[r2SCAN meta-GGA] Y6SbO12 [R-3]: softest optical mode frequency at q = 0 (negative if unstable) = 126.8 cm^-1
[r2SCAN meta-GGA] beryllium cadmium zinc telluride Be2CdZnTe4 [I-4, no. 82]: theoretical Eg (direct) = 2.414 eV
[r2SCAN meta-GGA] Ba3Sc2Cu2O5S2 [I4/mmm], -2.25% uniaxial strain along [001]: static relative permittivity = 21.6
[HSE12s] Si3C [P-3m1, no. 164] (remark: without LO-TO splitting): ω_max(Γ) = 796 cm^-1